DFT results

substitutional Ga on the As site near the interface of Al<sub>2</sub>O<sub>3</sub> on cation-terminated In<sub>0.5</sub>Ga<sub>0.5</sub>As(001), 8.0 Å into the In0.5Ga0.5As from interface 1, the upper cation-terminated (001) face of In0.5Ga0.5As against Al2O3, at a site bonded to 2 Ga + 2 In | HSE06 hybrid DFT (remark: one site in one model; this method missed its lab check) | E<sub>t</sub> − E<sub>v</sub> (0/-1), In<sub>0.5</sub>Ga<sub>0.5</sub>As 0.45 eV | E<sub>C</sub> − E<sub>t</sub> (0/-1, In<sub>0.5</sub>Ga<sub>0.5</sub>As) 0.07 eV | (0/-1) charge transition level above the a-Al<sub>2</sub>O<sub>3</sub> VBM 2.86 eV | (0/-1) charge transition level below the CBM of amorphous Al<sub>2</sub>O<sub>3</sub> 2.58 eV
As-vacancy defect near the interface of pseudomorphically strained In<sub>0.5</sub>Al<sub>0.5</sub>As on In<sub>0.5</sub>Ga<sub>0.5</sub>As(001), 3.7 Å into the In0.5Ga0.5As from interface 1, at a site bonded to 2 Ga + 2 In | TASK (remark: one site in one model; not converged with the cell's size; the same calculation in HSE06 missed its lab check) | E<sub>t</sub> − E<sub>v</sub> (+1/-1), In<sub>0.5</sub>Ga<sub>0.5</sub>As 0.70 eV